Within HSE06, ReTa2 (space group I4/mmm) is found to have an electronic density of states near the Fermi level (within about 0.2 eV) of 0.271 states/eV per atom, an average vF of 8.603 10⁵ m/s, a G_VRH of 149.6 GPa, an E_Hill of 378.7 GPa, a C11 of 507.5 GPa and a C12 of 156.1 GPa.